{"compound": "HfMo2N3", "space_group": "P-6m2", "method": "r²SCAN", "a-axis lattice constant [Å]": 2.932, "unit cell dimension c [Å]": 17.09, "ρ [g cm⁻³]": 10.76, "avg. NN distance rNN [Å]": 2.208, "shortest N–neighbor distance in the first coordination shell [Å]": 2.192, "d_max from N to its first coordination shell [Å]": 2.245}
{"compound": "AuIn₄", "space_group": "Ccce, orthorhombic", "system": "+0.75% biaxial strain in the (001) plane", "method": "GGA-PBE", "a-axis lattice constant [Å]": 6.475, "unit cell dimension b [Å]": 12.48, "unit cell dimension c [Å]": 6.491, "ρ [g cm⁻³]": 8.309, "avg. NN distance rNN [Å]": 2.904, "shortest Au–neighbor distance in the first coordination shell [Å]": 2.904}
{"compound": "10H-silicon carbide", "space_group": "P3m1, trigonal", "system": "+1.2% uniaxial strain along [1-100]", "method": "r²SCAN", "a-axis lattice constant [Å]": 3.103, "unit cell dimension c [Å]": 25.16, "ρ [g cm⁻³]": 3.196, "avg. NN distance rNN [Å]": 1.888, "shortest Si–neighbor distance in the first coordination shell [Å]": 1.887, "d_max from Si to its first coordination shell [Å]": 1.899, "expt.": "unstrained SiC (10H, P3m1): a = 3.08, c = 25.18 Å; unstrained SiC (phase not stated): density 3200 kg/m³ (filament)"}
{"compound": "Mn₃AlC", "space_group": "Pm3̄m, cubic", "system": "at 10 GPa", "method": "GGA-PBE", "a-axis lattice constant [Å]": 3.747, "ρ [g cm⁻³]": 6.435, "avg. NN distance rNN [Å]": 2.029, "expt.": "Mn3AlC (E2_1, Pm-3m) at ambient pressure: a = 3.872 Å"}